First-principles data

With r²SCAN, we obtain for Mo₂S₂Sb in P2₁/m, no. 11 (crystal structure from r2SCAN, cell edges b, a, c in order of increasing length) a ρλ product (constant mean free path, from the direction-averaged conductivity) of 27.9 ×10⁻¹⁶ Ω m².
Calculations on Au₄Ca₅ in P2₁/c, no. 14 (r2SCAN-optimized geometry with lattice parameters c < a < b) with r²SCAN yield a ρλ product (constant mean free path, from the direction-averaged conductivity) of 25.8 ×10⁻¹⁶ Ω m².
With LAK, we obtain for AlLuPt in Pnma, no. 62 (crystal structure from r2SCAN, cell edges b, a, c in order of increasing length) a ρλ along the a axis at constant λ of 16.1 ×10⁻¹⁶ Ω m², a ρλ along the b axis at constant λ of 15.9 ×10⁻¹⁶ Ω m², a product of bulk resistivity and electron mean free path for current along c, with constant mean free path of 24.6 ×10⁻¹⁶ Ω m² and a ρλ product (constant mean free path, from the direction-averaged conductivity) of 18.1 ×10⁻¹⁶ Ω m².
Calculations on LuNiSi₂ in Cmcm, no. 63 (r2SCAN-optimized geometry with lattice parameters a < c < b) with HSE yield a ρλ along the a axis at constant λ of 13.3 ×10⁻¹⁶ Ω m², a ρλ along the b axis at constant λ of 20.1 ×10⁻¹⁶ Ω m², a product of bulk resistivity and electron mean free path for current along c, with constant mean free path of 12.1 ×10⁻¹⁶ Ω m² and a ρλ product (constant mean free path, from the direction-averaged conductivity) of 14.4 ×10⁻¹⁶ Ω m².
Calculations on A7 P (DFT-r2SCAN optimised crystal structure) with LAK (remark: without dispersion, so weakly bound layers or chains may lie too far apart) yield a ρλ along the a axis at constant λ of 47.2 ×10⁻¹⁶ Ω m², a product of bulk resistivity and electron mean free path for current along c, with constant mean free path of 77.6 ×10⁻¹⁶ Ω m² and a ρλ product (constant mean free path, from the direction-averaged conductivity) of 54.3 ×10⁻¹⁶ Ω m².
Calculations on BPd₄Sr in Pnma, no. 62 (crystal structure from r2SCAN, cell edges b, a, c in order of increasing length) with LAK yield a ρλ along the a axis at constant λ of 16.0 ×10⁻¹⁶ Ω m², a ρλ along the b axis at constant λ of 28.0 ×10⁻¹⁶ Ω m², a product of bulk resistivity and electron mean free path for current along c, with constant mean free path of 42.6 ×10⁻¹⁶ Ω m² and a ρλ product (constant mean free path, from the direction-averaged conductivity) of 24.6 ×10⁻¹⁶ Ω m².
Calculations on NiAs-type BiPt (DFT-r2SCAN optimised crystal structure) with LAK yield a ρλ along the a axis at constant λ of 9.14 ×10⁻¹⁶ Ω m², a product of bulk resistivity and electron mean free path for current along c, with constant mean free path of 12.3 ×10⁻¹⁶ Ω m² and a ρλ product (constant mean free path, from the direction-averaged conductivity) of 10.0 ×10⁻¹⁶ Ω m².
With r²SCAN + spin-orbit coupling, we obtain for Ni₂P₄Sr in Fddd, no. 70 (r2SCAN-relaxed structure, a < b < c) a ρλ along the a axis at constant λ of 28.2 ×10⁻¹⁶ Ω m², a ρλ along the b axis at constant λ of 17.9 ×10⁻¹⁶ Ω m², a product of bulk resistivity and electron mean free path for current along c, with constant mean free path of 33.0 ×10⁻¹⁶ Ω m² and a ρλ product (constant mean free path, from the direction-averaged conductivity) of 24.7 ×10⁻¹⁶ Ω m².
With HSE, we obtain for antiperovskite CSc₃Tl (DFT-r2SCAN optimised crystal structure) (remark: its Fermi surface is small, so slight doping could change this greatly) a ρ₀λ product (constant mean free path approximation) of 366 ×10⁻¹⁶ Ω m².
Calculations on B₂LuRu₃ in P6/mmm, no. 191 with r²SCAN + spin-orbit coupling (remark: not checked against measurements; the phonons aren't converged; the lattice has imaginary phonons at 295 K in one or more functionals) yield a ρλ along the a axis at constant λ of 13.9 ×10⁻¹⁶ Ω m², a product of bulk resistivity and electron mean free path for current along c, with constant mean free path of 8.61 ×10⁻¹⁶ Ω m² and a directionally averaged resistivity–mean free path product, constant-λ approximation of 11.5 ×10⁻¹⁶ Ω m².
With r²SCAN + spin-orbit coupling, we obtain for CRh₃Sc in Pm3̄m, no. 221 (DFT-r2SCAN optimised crystal structure) (remark: its Fermi surface is small, so slight doping could change this greatly) a ρ₀λ product (constant mean free path approximation) of 220 ×10⁻¹⁶ Ω m².
Calculations on BaNb7O9 in P4/mmm (r2SCAN structure) with r²SCAN yield a ρλ along the a axis at constant λ of 20.0 ×10⁻¹⁶ Ω m², a product of bulk resistivity and electron mean free path for current along c, with constant mean free path of 82.5 ×10⁻¹⁶ Ω m² and a ρλ product (constant mean free path, from the direction-averaged conductivity) of 26.8 ×10⁻¹⁶ Ω m².